{"compound": "tetragonal Zr3BiTe", "space_group": "P4/nmm, tetragonal", "method": "r2SCAN+rVV10", "largest atomic moment [μB]": 0.53, "magnetisation [T]": 0.00, "size of the spin polarisation at Fermi level [%]": 0.00, "lead of parallel spins over the best other order [meV per magnetic atom]": -14}
{"compound": "monoclinic Mn12Ge5", "space_group": "C2/m, monoclinic", "method": "r2SCAN meta-GGA", "shear modulus [GPa]": 50, "Young's modulus [GPa]": 121}
{"compound": "Na2ZrS3", "space_group": "C2/m", "method": "DD-r2SCANH with spin-orbit coupling", "excess of the least direct gap over the band gap by DD-r2SCANH [eV]": 0.18}
{"compound": "monoclinic MgAu2F8", "space_group": "P21/c, monoclinic", "method": "HSE06 hybrid DFT", "calculated band gap [eV]": 4.18}
{"compound": "trigonal Pt2In3", "space_group": "P-3m1, trigonal", "method": "r2SCAN+rVV10", "elongation of the equilibrium shape": 1.08, "flatness of the equilibrium shape": 1, "share of the equilibrium shape on its main form of face [%]": 49, "mean surface energy of the equilibrium shape [J/m²]": 1.187, "formation energy of a 5 nm particle [eV per atom]": -0.402, "sphericity of the equilibrium shape": 0.93}
{"compound": "trigonal Ba3MgTaNbO9", "space_group": "P3m1, trigonal", "method": "r2SCAN meta-GGA", "calculated band gap [eV]": 3.53}
{"compound": "tetragonal LaMg6Zn2 (100)", "space_group": "P4/mmm, tetragonal", "method": "r2SCAN meta-GGA", "surface energy [J/m2]": 0.94}
{"compound": "orthorhombic ScTi2N2 (011)", "space_group": "Immm, orthorhombic", "method": "r2SCAN meta-GGA", "work function [eV]": 3.71}
{"compound": "Ti4Zn2O", "space_group": "C2/m", "method": "r2SCAN meta-GGA", "magnetic moment [μB/atom]": 0.00}
{"compound": "tetragonal AgCuSe2", "space_group": "P42/ncm, tetragonal", "system": "neutral vacancy on the Ag sublattice, Ag-rich", "method": "r2SCAN meta-GGA", "formation energy [eV]": -0.15}
{"compound": "rock-salt ZrC", "space_group": "Fm-3m", "method": "r2SCAN+rVV10", "magnetic moment [μB/atom]": 0.00}
{"compound": "monoclinic HgCrTeO6", "space_group": "C2/c, monoclinic", "method": "r2SCAN+rVV10", "density [g/cm³]": 6.96, "energy above competing phases [meV/atom]": 17, "cohesive energy [eV/atom]": 4.01}
{"compound": "tetragonal FeO (ferrous oxide)", "space_group": "I4/mmm, tetragonal", "method": "r2SCAN+U", "formation energy [eV/atom]": -1.42, "lab value": "FeO (wüstite, Fm-3m): formation enthalpy -272 kJ/mol (298.15 K, actual composition about Fe0.95O)"}
{"compound": "monoclinic Nb18CrGa11", "space_group": "C2, monoclinic", "method": "r2SCAN meta-GGA", "magnetic moment [μB/atom]": 0.00}
{"compound": "tetragonal Al2GeS", "space_group": "I-42d, tetragonal", "method": "r2SCAN+rVV10", "share of the equilibrium shape on {001} [%]": 4}
{"compound": "Sr2SiS4", "space_group": "P21", "method": "a fit to the RPA's screening (on r2SCAN's bands)", "inverse range of the screening [Å⁻¹]": 1.27}